Simulation summary

With MS1, we obtain for a neutral Si_C center in C1 Si10 Sn1 (Pm, #6) (72 atoms per supercell) a theoretical gap between filled and empty levels of 0.000 eV.
Calculations on Sn substituting for P in SrPS3 (P21/c) (25% Sn) with LDA yield a net spin moment of the cell of 0.978 μB and a largest spin moment on one atom of 0.096 μB.
With SG4, we obtain for Hf1 S2 (Fd-3m, #227) a formation energy of -1.55 eV/atom.
Calculations on the (11-20) surface plane of Co3 Ni1 Ru2 (P3m1, #156) (d_slab = 3.9 Å) with PET-OMat-S (machine-learned potential) yield a surface energy of 2.61 J/m2.
Calculations on a Ca_Zr center (12-fold site) in Te4 Zr5 (I4/m, #87) (1/15 substitution) with r2SCAN+D3(BJ)-ATM+SOC (remark: doubtful: it includes the strain energy of another functional's geometry) yield a substitution energy of 1.19 eV.
Calculations on Pb substituting for Sn (3-fold site) in Y3Co2Sn3 (P-1) (1 in 12) with PBEsol yield a density of states within about 0.4 eV of the Fermi level of 0.685 states/eV per atom.
Calculations on a Sn_In center (site 1 of 6) in In3 P2 Sb1 (Cm, #8) (1/18 substitution) with MACE-MPA-0+D3(BJ) (machine-learned potential) yield a substitution energy of 0.64 eV.
Calculations on the (100) surface plane of Nb1 Pd7 (I4/mmm, #139) (d_slab = 9.8 Å) with vdW-DF3-opt1 yield a density of states within about 0.2 eV of the Fermi level of 0.700 states/eV per atom.
With r²SCAN, we obtain for Bi1 Cu4 In2 Sn1 (Pmm2, #25) a transverse speed of sound in a polycrystal of 2.003 km/s and an elastic Debye temperature of 249.7 K.
With PBEsol, we obtain for Ag1 Ca4 Cu1 N2 (Amm2, #38) a shear modulus (Hill average) of 32.02 GPa, a Young's modulus (Hill average) of 80.69 GPa, a Poisson's ratio (Hill average) of 0.260, a longitudinal speed of sound in a polycrystal of 5.024 km/s, a transverse speed of sound in a polycrystal of 2.861 km/s and an elastic Debye temperature of 354.2 K.
Calculations on an Al_Ga center (site 1 of 3) in As2 Ga3 In3 Sb4 (Pmm2, #25) (1/6 substitution) with HSE06 yield a theoretical widest gap near the Fermi level of 0.385 eV and a theoretical gap between filled and empty levels of 0.385 eV.
With HSE06, we obtain for Ni substituting for Mn in BaSrMn2O5 (P4/mmm) (1 in 8) (remark: not the ground state; doubtful: it includes the strain energy of another functional's geometry) a substitution energy of 2.34 eV.
With SevenNet-0 (machine-learned potential), we obtain for Nb5Mo4Fe (P4/mmm) a volume of 16.5 Å³/atom.
With HSE06, we obtain for Ni2 Si2 Yb1 (Fmmm, #69) a theoretical band gap of 0.00 eV.
With TM, we obtain for Cl1 H1 O1 Th1 (R-3m, #166) (remark: doubtful: it includes the strain energy of another functional's geometry) a formation energy of -2.46 eV/atom.
Calculations on a neutral V_In center (site 1 of 2) in Al4 As1 In2 N5 (P3m1, #156) (vs. pure elements, 48 atoms/cell) with r²SCAN (remark: doubtful) yield a formation energy of 3.55 eV.
With r²SCAN, we obtain for a Rb_Sr center in H4 N2 Sr1 (Fddd, #70) (1/4 substitution) a theoretical widest gap near the Fermi level of 2.660 eV and a theoretical gap between filled and empty levels of 0.000 eV.
Calculations on a Na_Pt center in Cu3 Pt1 (Pm-3m, #221) (doped with 12.5% sodium) with HSE06 yield a density of states within about 0.4 eV of the Fermi level of 0.207 states/eV per atom.
Calculations on a Sr_La center in Bi1 La2 S1 (R-3m, #166) (1/14 substitution) with PBEsol yield a density of states within about 0.4 eV of the Fermi level of 0.450 states/eV per atom.
Calculations on As1 Nb2 Ti1 (P1, #1) with optB88-vdW yield a density of states within about 0.4 eV of the Fermi level of 0.843 states/eV per atom.
Calculations on the (0001) surface plane of ilmenite-type ZnSnO3 (d_slab = 4.7 Å) with MACE-MPA-0 (machine-learned potential) yield a surface energy of 0.41 J/m2.
With r²SCAN, we obtain for a neutral V_Hf center in Hf1 Ir4 Ti1 Zn2 (P4/mmm, #123) (vs. pure elements, 32 atoms/cell) a formation energy of 5.35 eV.
With N12, we obtain for Cd2 S4 Se1 Zn3 (I-4m2, #119) a hole mass (harmonic mean over directions) of 0.378 m_e.
Calculations on the (110) surface of AuCu4 (I4/mmm) (3.8 Å film) with PBEsol yield a work function of 4.98 eV.